{"compound": "aniline adsorbed on hydroxylated monoclinic ZrO2(001), with 7.5 bridging OH per nm²", "system": "coverage 0.93 per nm², intact", "method": "HSE06-D3//r²SCAN+rVV10", "remark": "not checked against measurements", "E_ads (negative for stable adsorption) [eV]": -1.28}
{"compound": "clean germanium (001) surface with a 2×1 reconstruction", "system": "reaction B2H6(g) → BH3* + BH3* (dissociative adsorption; the two halves go to neighbouring atoms of two dimers in one row) at whichever two nearby dimer atoms give the lowest path (bare Ge and bare Ge), 2.56 nm² slab cell", "method": "rev-vdW-DF2//r²SCAN+rVV10", "remark": "r2SCAN+rVV10 missed its lab check on barriers", "reaction barrier starting from an intermediate, E_act [eV]": 0.99, "ΔE‡ measured from the infinitely separated reactants [eV]": 0.56, "reverse activation barrier Ea(rev) [eV]": 0.47, "Ea,overall (largest energy increase from any state to a later one) [eV]": 0.99}
{"compound": "Ti(NMe2)4 adsorbed on Si(111), with one Cl on each top Si atom", "system": "coverage 0.87 per nm², intact", "method": "HSE06-D3//r²SCAN+rVV10", "remark": "not checked against measurements; the gap nearly closes, so it's sensitive to the cell and method", "E_ads (negative for stable adsorption) [eV]": -0.61}
{"compound": "(0001)-oriented β-Si3N4 covered by NH2 and NH species at respective areal densities of 6.0 and 6.0 per nm²", "system": "etch step (*N)SiF3 + CHF3(g) → *N(CHF2) + SiF4(g) (CHF3 breaking the last Si-N back bond; once the site has reacted with 2 HF), periodic slab with a lateral area of 1.50 nm²", "method": "r²SCAN+rVV10", "pre-reaction highest occupied energy level of the slab with respect to vacuum [eV]": -4.72, "vacuum-referenced lowest unoccupied eigenvalue of the slab prior to the step [eV]": -0.74, "vacuum-aligned highest occupied level of the product slab, free of gaseous products [eV]": -4.67, "lowest unoccupied eigenvalue of the reacted slab, referenced to the vacuum level, with no gas-phase products present [eV]": -0.70}